First-principles data

## ThFe2P2 [No. 139]
PBE results
magnetic moment: 0.00 μ_B/atom

## Sr2BiFeO6 [No. 87]
r2SCAN+U results
magnetic moment: 0.00 μ_B/atom

## Ca5Cu2Cd [I4/mcm]
r2SCAN results
magnetic moment: 0.00 μ_B/atom

## Tl2PdI2Cl4 [No. 139]
r2SCAN+rVV10 results
magnetic moment: 0.00 μ_B/atom

## alpha-HgI2 [P42/nmc]
vdW-DF3-opt2 results
magnetic moment: 0.00 μ_B/atom

## K4TeO5 [No. 79]
r2SCAN+rVV10 results
magnetic moment: 0.00 μ_B/atom

## Eu2BS3Br [No. 11]
r2SCAN+rVV10 results
magnetic moment: 2.00 μ_B/atom

## Cs2PbMnF6 [R-3m]
r2SCAN+U results
magnetic moment: 0.00 μ_B/atom

## CsBiNb2O7 [No. 38]
r2SCAN results
magnetic moment: 0.00 μ_B/atom

## LaPt4Si2 [No. 136]
PBE results
magnetic moment: 0.00 μ_B/atom

## Ag2AuCl4 [Cmmm]
r2SCAN+rVV10 results
magnetic moment: 0.00 μ_B/atom

## Tm3AuN [No. 63]
r2SCAN results
remark: 4f moments left out
magnetic moment: 0.19 μ_B/atom

## La2In2I [P63/mmc]
PBE results
magnetic moment: 0.00 μ_B/atom

## Bi2Al5Se8Br5 [No. 156]
r2SCAN+D4 results
magnetic moment: 0.00 μ_B/atom

## cadmium germanium diphosphide (CdGeP2) [No. 33]
r2SCAN+D4 results
magnetic moment: 0.00 μ_B/atom

## Ra2HgBi2 [No. 139]
r2SCAN+rVV10 results
magnetic moment: 0.00 μ_B/atom

## FrCrF4 [No. 189]
r2SCAN+U+rVV10 results
magnetic moment: 0.00 μ_B/atom

## RbScTa2O7 [I-4m2]
r2SCAN results
magnetic moment: 0.00 μ_B/atom

## Rb2NaAsBr6 [No. 225]
r2SCAN+rVV10 results
magnetic moment: 0.00 μ_B/atom

## Na2W3Mo3Se6 [P-6]
r2SCAN results
magnetic moment: 0.00 μ_B/atom

## Li3La3Bi4 [No. 220]
PBE results
magnetic moment: 0.00 μ_B/atom

## TlHgF3 [No. 63]
HSE06 results
magnetic moment: 0.00 μ_B/atom

## K4NiO4 [I-42m]
r2SCAN results
remark: the magnetic order is undecided
magnetic moment: 0.00 μ_B/atom

## Na2PdS2 [No. 36]
HSEsol results
magnetic moment: 0.00 μ_B/atom